InGaAl2Sb4 [R3m] | SevenNet-l3i5 (machine-learned potential) | Hill-averaged shear modulus G$_{H}$ 15.85 GPa | E$_{VRH}$ 41.69 GPa | C11 62.26 GPa | C12 27.77 GPa | C13 23.87 GPa | C33 63.23 GPa
β-lithium aluminide | PET-OMAD-S (machine-learned potential) | Hill-averaged shear modulus G$_{H}$ 32.25 GPa | E$_{VRH}$ 78.74 GPa | C11 68.52 GPa | C12 36.21 GPa | C44 51.08 GPa | ν$_{VRH}$ 0.221
Ca2TiRuO6 [P4/mmm] | PET-OMat-S (machine-learned potential) | Hill-averaged shear modulus G$_{H}$ 78.88 GPa | E$_{VRH}$ 205.5 GPa | C11 275.1 GPa | C12 140.1 GPa | C13 110.2 GPa | C33 292.9 GPa
monoclinic Ni$_{3}$PdGeSi$_{3}$ [#6] | PET-OMat-S (machine-learned potential) | Hill-averaged shear modulus G$_{H}$ 57.23 GPa | E$_{VRH}$ 152.0 GPa
rhombohedral Hg$_{2}$Zn$_{3}$S$_{4}$Se [#160] | Stillinger-Weber (force field) | Hill-averaged shear modulus G$_{H}$ 26.80 GPa | E$_{VRH}$ 72.32 GPa | C11 116.2 GPa | C12 61.38 GPa | C13 59.52 GPa | C33 126.0 GPa
gallium phosphide | PET-OMAD-S (machine-learned potential) | Hill-averaged shear modulus G$_{H}$ 45.11 GPa | E$_{VRH}$ 113.6 GPa | C11 119.0 GPa | C12 58.14 GPa | C44 58.74 GPa | ν$_{VRH}$ 0.259 [expt.: shear modulus = 56 GPa (polycrystal, 298 K), Young's modulus = 140 GPa, C11 = 140.5 GPa (cubic), C12 = 62.5 GPa (cubic, single crystal), C44 = 70.47 GPa (single crystal, 300 K), Poisson's ratio = 0.305 (298 K)]
hcp Co [P63/mmc] | MACE-MPA-0 (machine-learned potential) | Hill-averaged shear modulus G$_{H}$ 92.78 GPa | E$_{VRH}$ 241.3 GPa | C11 330.5 GPa | C12 152.9 GPa | C13 110.9 GPa | C33 401.0 GPa [expt.: shear modulus = 76.5 GPa, Young's modulus = 207 GPa (298 K), C11 = 307.1 GPa (hcp, single crystal, 298 K), C12 = 165 GPa (single crystal, 298 K), C13 = 103 GPa (single crystal, 298 K), C33 = 358 GPa (hcp, single crystal)]
RuCoTi2Si8 [P2/m] | PET-OMat-S (machine-learned potential) | Hill-averaged shear modulus G$_{H}$ 63.37 GPa | E$_{VRH}$ 163.2 GPa | ν$_{VRH}$ 0.288 | speed of sound (longitudinal, polycrystalline) 6.976 km s⁻¹ | transverse sound velocity v$_{t}$ of the polycrystalline aggregate 3.809 km s⁻¹ | θ$_{D}$ from the mean sound velocity 510.3 K
tetragonal BaCdBiF [#129] | PET-MAD-S 1.6 (machine-learned potential) | Hill-averaged shear modulus G$_{H}$ 17.01 GPa | E$_{VRH}$ 43.99 GPa | C11 78.08 GPa | C12 13.92 GPa | C13 28.75 GPa | C33 35.85 GPa
Hg3S2Te [I4/mmm] | MACE-MPA-0 (machine-learned potential) | Hill-averaged shear modulus G$_{H}$ 17.60 GPa | E$_{VRH}$ 47.72 GPa | C11 75.72 GPa | C12 41.95 GPa | C13 41.74 GPa | C33 96.25 GPa
MnPt3 [Pm-3m], on the lattice of MnCo3 | SevenNet-0 (machine-learned potential) | Hill-averaged shear modulus G$_{H}$ 187.3 GPa | E$_{VRH}$ 469.1 GPa | C11 448.6 GPa | C12 249.2 GPa | C44 285.3 GPa | ν$_{VRH}$ 0.252
2H-indium arsenide | optB88-vdW (remark: doubtful) | Hill-averaged shear modulus G$_{H}$ 22.14 GPa | E$_{VRH}$ 57.59 GPa | C11 79.64 GPa | C12 38.20 GPa | C13 25.29 GPa | C33 96.46 GPa [expt.: InAs (F-43m): Young's modulus = 74 GPa; InAs (zincblende, F-43m): shear modulus = 31.4 GPa (isotropic polycrystal average)]
orthorhombic CdInAlO$_{4}$ [#74] | SevenNet-l3i5 (machine-learned potential) | Hill-averaged shear modulus G$_{H}$ 56.07 GPa | E$_{VRH}$ 149.2 GPa
zinc selenide | PBEsol | Hill-averaged shear modulus G$_{H}$ 29.24 GPa | E$_{VRH}$ 76.08 GPa | C11 88.35 GPa | C12 51.49 GPa | C44 39.84 GPa [expt.: shear modulus = 29.1 GPa, Young's modulus = 67.2 GPa (polycrystal, 298 K, chemical vapour deposited), C11 = 82.6 GPa (cubic), C12 = 49.8 GPa (298 K), C44 = 44.05 GPa (single crystal)]
cubic WRu$_{3}$ [#221] | PET-OMat-S (machine-learned potential) | Hill-averaged shear modulus G$_{H}$ 155.2 GPa | E$_{VRH}$ 395.4 GPa | C11 419.6 GPa | C12 227.4 GPa | C44 214.1 GPa | ν$_{VRH}$ 0.274
orthorhombic InGaAsBi [#25] | WC | Hill-averaged shear modulus G$_{H}$ 20.34 GPa | E$_{VRH}$ 53.38 GPa
rhombohedral Sn$_{2}$GeSiO$_{6}$ [#146] | MACE-MPA-0 (machine-learned potential) | Hill-averaged shear modulus G$_{H}$ 24.64 GPa | E$_{VRH}$ 63.31 GPa | C11 178.1 GPa | C12 59.16 GPa | C13 13.59 GPa | C33 40.02 GPa
cubic Hf$_{3}$NbC$_{4}$ [#221] | PET-OMat-S (machine-learned potential) | Hill-averaged shear modulus G$_{H}$ 180.0 GPa | E$_{VRH}$ 433.6 GPa | C11 524.9 GPa | C12 104.5 GPa | C44 162.2 GPa
3R-MoSSe | GFN1-xTB (tight binding) (remark: doubtful: it relaxed to a cell whose proportions differ from the given one's by over 8%) | Hill-averaged shear modulus G$_{H}$ 28.40 GPa | E$_{VRH}$ 71.68 GPa | C11 140.2 GPa | C12 35.61 GPa | C13 10.98 GPa
tetragonal La$_{2}$AlNiO$_{6}$ [#123] | MACE-MPA-0 (machine-learned potential) | Hill-averaged shear modulus G$_{H}$ 101.8 GPa | E$_{VRH}$ 257.5 GPa | C11 309.9 GPa | C12 121.5 GPa | C13 128.0 GPa | C33 270.3 GPa
tetragonal Cr$_{2}$CoPd [#123] | PET-OMat-S (machine-learned potential) | Hill-averaged shear modulus G$_{H}$ 111.5 GPa | E$_{VRH}$ 278.6 GPa | C11 389.7 GPa | C12 25.20 GPa | C13 131.1 GPa | C33 316.5 GPa
Ga3N2Bi [I-4m2] | PET-OMAD-S (machine-learned potential) | Hill-averaged shear modulus G$_{H}$ 20.20 GPa | E$_{VRH}$ 56.23 GPa | C11 173.2 GPa | C12 19.33 GPa | C13 59.43 GPa | C33 162.7 GPa
cubic BaSnO3 [Pm-3m], started as P4mm | rigid-ion Morse (force field) | Hill-averaged shear modulus G$_{H}$ 92.23 GPa | E$_{VRH}$ 230.7 GPa | C11 267.3 GPa | C12 97.52 GPa | C44 97.49 GPa | energy relative to the Pm$\bar{3}$m phase 0.00 meV atom⁻¹ [expt.: shear modulus = 99.9 GPa (cubic, ceramic), Young's modulus = 244 GPa (ceramic, 298 K, 95% dense)]
tetragonal LaSi$_{2}$NbO$_{8}$ [#119] | MACE-MPA-0+D3(BJ) (machine-learned potential) | Hill-averaged shear modulus G$_{H}$ 59.29 GPa | E$_{VRH}$ 159.8 GPa | C11 300.8 GPa | C12 50.13 GPa | C13 127.9 GPa | C33 421.8 GPa